Calculations on one Kr atom in a-Al<sub>2</sub>O<sub>3</sub> (at one cell's bottleneck, in a ring of 5 Al and 5 O atoms, centred 1.56 Å from the nearest atom of the undisturbed glass, closest contact Kr to O 2.46 Å, at the transition state) with r²SCAN+rVV10 (remark: a learned potential made the glass; bonds of the glass change; one of the path's saddles is unconfirmed, so the barrier may be too low; a lower path may be missing; the top is approximate, as no saddle converged) yield a Bader charge of Kr of -0.06 e, a largest displacement of an atom of the glass of 1.19 Å, a strain energy of the glass of 3.47 eV and a strain energy that stays once the gas is removed of 0.27 eV.
With r²SCAN+rVV10, we obtain for one Kr atom in densified glassy SiO<sub>2</sub> (at one cell's lowest site, centred 2.97 Å from the nearest atom of the undisturbed glass, closest contact Kr to O 3.09 Å, at rest) (remark: the glass is a bond-switching model) a Bader charge of Kr of 0.02 e, a largest displacement of an atom of the glass of 0.13 Å and a strain energy of the glass of 0.02 eV.
With r²SCAN+rVV10, we obtain for one Kr atom in organosilicate glass (SiCOH) with one methyl group to three Si (modelled as Si30C10O55H30) (at one cell's lowest site, centred 3.23 Å from the nearest atom of the undisturbed glass, closest contact Kr to H 3.25 Å, at rest) (remark: the glass is a bond-switching model) a Bader charge of Kr of 0.01 e, a largest displacement of an atom of the glass of 0.04 Å and a strain energy of the glass of 0.00 eV.
Calculations on one Kr atom in amorphous SiO2 with one OH group to six Si (modelled as Si36O75H6) (at one cell's lowest site, centred 3.53 Å from the nearest atom of the undisturbed glass, closest contact Kr to O 3.55 Å, at rest) with r²SCAN+rVV10 (remark: the glass is a bond-switching model) yield a Bader charge of Kr of 0.01 e, a largest displacement of an atom of the glass of 0.03 Å and a strain energy of the glass of 0.00 eV.
With r²SCAN+rVV10, we obtain for one Kr atom in SiOCN glass (H atomic fraction 11%, model stoichiometry Si<sub>40</sub>O<sub>40</sub>N<sub>18</sub>C<sub>10</sub>H<sub>14</sub>) (at one cell's bottleneck, in a ring of 9 Si, 6 N and 3 O atoms, centred 1.64 Å from the nearest atom of the undisturbed glass, closest contact Kr to H 2.42 Å, at the transition state) (remark: the glass is a bond-switching model) a Bader charge of Kr of 0.00 e, a largest displacement of an atom of the glass of 0.93 Å and a strain energy of the glass of 0.59 eV.
With r²SCAN+rVV10, we obtain for one Kr atom in amorphous Si3N4 (at one cell's lowest site, centred 2.24 Å from the nearest atom of the undisturbed glass, closest contact Kr to N 2.58 Å, at rest) (remark: a learned potential made the glass) a Bader charge of Kr of -0.02 e, a largest displacement of an atom of the glass of 0.36 Å and a strain energy of the glass of 0.73 eV.
With r²SCAN+rVV10, we obtain for one Kr atom in Si<sub>32</sub>P<sub>4</sub>O<sub>74</sub> supercell representing PSG with Si/P = 8 (at one cell's bottleneck, in a ring of 11 Si, 1 P and 12 O atoms, centred 2.07 Å from the nearest atom of the undisturbed glass, closest contact Kr to O 2.65 Å, at the transition state) (remark: the glass is a bond-switching model) a Bader charge of Kr of 0.02 e, a largest displacement of an atom of the glass of 0.77 Å and a strain energy of the glass of 0.80 eV.
Calculations on one Kr atom in amorphous sp²-bonded BN (at one cell's bottleneck, in a ring of 9 B and 9 N atoms, centred 2.07 Å from the nearest atom of the undisturbed glass, closest contact Kr to N 2.60 Å, at the transition state) with r²SCAN+rVV10 (remark: the glass is a bond-switching model; bonds of the glass change) yield a Bader charge of Kr of 0.00 e, a largest displacement of an atom of the glass of 0.53 Å and a strain energy of the glass of 1.07 eV.